First-principles data

TaAu4 (I4/mmm) was studied in hybrid DFT (HSE06), where its density of states within about 0.4 eV of the Fermi energy equals 0.360 states/eV per atom.